First-principles data

PET-OMat-S (machine-learned potential) run on MnBi2GeS6 (R3, #146), neutral sulfur vacancy (2-fold site), 30-atom cell, μ_i = μ_i(pure element) (remark: not the ground state) finished: ΔE_f = 0.78 eV